- gaseous WCl4(OiPr)2, name: tetrachlorodiisopropoxotungsten: ωB97M-V//ωB97X-D3(BJ) (remark: the ion is at best metastable) cation relaxation energy (E_relaxed − E_neutral geometry) -1.11 eV
- gaseous WOCl4(py), name: tetrachlorooxo(pyridine)tungsten: ωB97M-V//ωB97X-D3(BJ) cation relaxation energy (E_relaxed − E_neutral geometry) -0.84 eV, energy of the relaxed anion relative to the anion at the neutral geometry -0.26 eV
- gaseous AlCl2(hmds), name: (bis(trimethylsilyl)amido)dichloroaluminium: ωB97M-V//ωB97X-D3(BJ) cation relaxation energy (E_relaxed − E_neutral geometry) -0.57 eV
- gaseous GaCp3, name: tris(cyclopentadienyl)gallium: ωB97M-V//ωB97X-D3(BJ) ΔE for cation relaxation from the neutral equilibrium structure to a rearranged structure -0.59 eV
- gaseous SnMe3(NiPr2), name: (diisopropylamido)trimethyltin: ωB97M-V//ωB97X-D3(BJ) cation relaxation energy (E_relaxed − E_neutral geometry) -0.47 eV
- gaseous MoCl(NCMe)2, name: bis(acetonitrile)chloromolybdenum: ωB97M-V//ωB97X-D3(BJ) ΔE for cation relaxation from the neutral equilibrium structure to a rearranged structure -1.27 eV, energy of the relaxed anion relative to the anion at the neutral geometry -0.39 eV